| Crystal | Case | Theory | Remark | Peak cross-section of the O K-edge absorption (1st of 3 peaks) [Mb] | Peak cross-section of the O K-edge absorption (2nd of 3 peaks) [Mb] | Peak cross-section of the O K-edge absorption (3rd of 3 peaks) [Mb] |
|---|---|---|---|---|---|---|
| amorphous InGaZnO4 | O atom (neighbours Ga at 1.85 Å (which has 4 O), Ga at 1.95 Å (5 O), Ga at 2.14 Å (6 O), In at 2.17 Å (6 O)), defect-free, quenched sample 5, 1 eV broadening, energy scale calibrated to ZnO's measured peak | r²SCAN with half a core hole | not checked against measurements; a learned potential made the glass | 1.04 | 1.12 | 0.92 |